Compound; Symmetry; Case; Theory; Remark; Result
SiGe; Pm; neutral Si vacancy (site 2 of 4), 32-atom cell, Ge-rich; WC; doubtful: it includes the strain energy of another functional's geometry; formation energy 2.59 eV
(010)-oriented GeSe2 surface; Fdd2; d_slab = 21.3 Å; PBE+D3; doubtful: it includes the strain energy of another functional's geometry; surface energy 0.33 J/m²
ordered K0.5Na0.25Li0.25AuS; Imm2; -; MACE-MPA-0 (machine-learned potential); doubtful: it relaxed to a cell whose proportions differ from the given one's by over 8%; formation energy -0.67 eV per atom
(001)-oriented rocksalt RbF surface; Fm-3m; d_slab = 17.2 Å; HSE06@PBE; -; electron affinity 0.67 eV
InGa2Se3; Cm; sheet, 1 layer; LDA; doubtful; ionization energy 5.95 eV
Ga3In3AsP5; Cm; -; GGA-PBE; -; hole mass (harmonic mean over directions) 0.144 m_e
alpha-AuSe; -; substitutional bromine on the selenium site (site 1 of 2), 1 out of 12; r²SCAN; doubtful: it includes the strain energy of another functional's geometry; substitution energy 0.34 eV
Ti3GeO8; P2; -; GGA-PBEsol; -; static dielectric constant 47.8